DFT results

With r2SCAN, we obtain for F6TaTl (space group R-3) a density of 6.38 g/cm3, an energy above the lowest-energy combination of other phases of -50 meV atom⁻¹ and an energy of cohesion of 5.12 eV atom⁻¹.

With r2SCAN, we obtain for Ba2CuH4In (space group Amm2) a density of 4.99 g/cm3, an energy above the lowest-energy combination of other phases of 108 meV atom⁻¹, an energy of cohesion of 2.87 eV atom⁻¹ and a density of states at the Fermi level of 0.20 per eV per atom.

Calculations on PbAl2Te4 (space group I422) with r²SCAN+rVV10 yield a density of 5.72 g/cm3, an energy above the lowest-energy combination of other phases of 33 meV atom⁻¹ and an energy of cohesion of 3.44 eV atom⁻¹.

With r²SCAN+rVV10, we obtain for AgBrSb2Se3 (space group C2/m) a density of 5.64 g/cm3, an energy above the lowest-energy combination of other phases of 57 meV atom⁻¹ and an energy of cohesion of 2.91 eV atom⁻¹.